First-principles data

r2SCAN+U+rVV10 predicts that YVO3 [Pnma] has a density of 5.57 g/cm³ and an energy above competing phases of -62 meV/atom.
As measured, MnSiO3 (rhodonite, P-1) has a density of 3.57 g/cm³ (natural mineral, Honshu, may contain Ca). r2SCAN+U gives MnSiO3 [C2/c] a density of 3.75 g/cm³ and an energy above competing phases of 5 meV/atom.
r2SCAN meta-GGA predicts that YFe4Ge2 [Pnnm] (no spin) has a density of 7.94 g/cm³, a cohesive energy of 4.28 eV/atom and a states at Fermi level of 1.554 per eV per atom.
r2SCAN meta-GGA gives Au8 Cu1 [I4/mmm, No. 139] a density of 17.86 g/cm³, an energy above competing phases of 6 meV/atom, a cohesive energy of 3.48 eV/atom and a states at Fermi level of 0.27 per eV per atom.
r2SCAN+rVV10 gives Si1 Te4 Zn2 [I-42m, No. 121] a density of 5.33 g/cm³, an energy above competing phases of 13 meV/atom and a cohesive energy of 2.93 eV/atom.
r2SCAN meta-GGA gives C2 Hf1 Ta2 [R-3m, No. 166] a density of 14.13 g/cm³, a cohesive energy of 8.36 eV/atom and a states at Fermi level of 0.182 per eV per atom.
r2SCAN+rVV10 predicts that N2 Nb3 [Immm, No. 71] has a density of 8.29 g/cm³, an energy above competing phases of 93 meV/atom, a cohesive energy of 7.12 eV/atom and a states at Fermi level of 0.55 per eV per atom.
r2SCAN meta-GGA gives Ca1 Ga2 Mg6 [R-3m, No. 166] a density of 2.46 g/cm³, an energy above competing phases of 159 meV/atom, a cohesive energy of 2.05 eV/atom and a states at Fermi level of 0.31 per eV per atom.
r2SCAN meta-GGA predicts that CuHg2InS4 [Pmn21] has a density of 6.24 g/cm³, an energy above competing phases of 15 meV/atom and a cohesive energy of 2.80 eV/atom.
r2SCAN meta-GGA gives Co4 Pr1 Th1 [R3m, No. 160] a density of 10.21 g/cm³, an energy above competing phases of 112 meV/atom and a states at Fermi level of 0.54 per eV per atom.
r2SCAN meta-GGA gives Bi1 Ga2 Sm5 [I4/mcm, No. 140] a density of 8.00 g/cm³, an energy above competing phases of 4 meV/atom and a states at Fermi level of 0.84 per eV per atom.
r2SCAN meta-GGA predicts that Cs2 Hf1 O12 W3 [R-3m, No. 166] has a density of 6.97 g/cm³, an energy above competing phases of 16 meV/atom and a cohesive energy of 6.29 eV/atom.
r2SCAN meta-GGA predicts that Cu12 Ir1 O16 P3 [P1, No. 1] has a density of 5.90 g/cm³, an energy above competing phases of 148 meV/atom and a cohesive energy of 4.48 eV/atom.
r2SCAN meta-GGA gives Ba2 O4 Zr1 [Pbam, No. 55] a density of 6.00 g/cm³, an energy above competing phases of 120 meV/atom and a cohesive energy of 6.28 eV/atom.
r2SCAN meta-GGA predicts that C3 Hf4 N2 Sc1 [R-3m, No. 166] has a density of 11.28 g/cm³, an energy above competing phases of 4 meV/atom, a cohesive energy of 7.71 eV/atom and a states at Fermi level of 0.14 per eV per atom.
r2SCAN meta-GGA predicts that Chevrel phase InMo<sub>6</sub>S<sub>8</sub> has a density of 5.65 g/cm³, an energy above competing phases of 13 meV/atom, a cohesive energy of 4.76 eV/atom and a states at Fermi level of 0.48 per eV per atom.
r2SCAN meta-GGA gives Si1 Te1 [R3m, No. 160] a density of 5.11 g/cm³, an energy above competing phases of 368 meV/atom, a cohesive energy of 3.21 eV/atom and a states at Fermi level of 0.02 per eV per atom.
r2SCAN meta-GGA gives NdScSi [I4/mmm] a density of 4.91 g/cm³, an energy above competing phases of -31 meV/atom and a states at Fermi level of 0.51 per eV per atom.
In experiments on Ag1 C1 K1 O3 (phase not stated), the density is 3.769 g/cm³. r2SCAN meta-GGA gives Ag1 C1 K1 O3 [Ibca, No. 73] a density of 3.99 g/cm³, an energy above competing phases of -43 meV/atom and a cohesive energy of 4.72 eV/atom.
r2SCAN meta-GGA gives Bi1 La3 S6 [P2<sub>1</sub>/m, No. 11] a density of 5.46 g/cm³, an energy above competing phases of 14 meV/atom and a cohesive energy of 5.15 eV/atom.
r2SCAN meta-GGA gives Ga16 Rh7 Sc6 [Fm-3m, No. 225] a density of 7.48 g/cm³, an energy above competing phases of 57 meV/atom, a cohesive energy of 4.44 eV/atom and a states at Fermi level of 0.54 per eV per atom.
r2SCAN meta-GGA gives As1 Rb1 [P2<sub>1</sub>2<sub>1</sub>2<sub>1</sub>, No. 19] a density of 3.81 g/cm³, an energy above competing phases of -18 meV/atom and a cohesive energy of 2.38 eV/atom.
r2SCAN meta-GGA predicts that Al1 Ga6 La2 [C2/m, No. 12] (spin-paired calculation) has a density of 6.47 g/cm³, a cohesive energy of 3.70 eV/atom and a states at Fermi level of 0.263 per eV per atom.
r2SCAN meta-GGA predicts that Au6 Ba1 Mg12 [R-3m, No. 166] has a density of 6.28 g/cm³, an energy above competing phases of 33 meV/atom, a cohesive energy of 2.75 eV/atom and a states at Fermi level of 0.38 per eV per atom.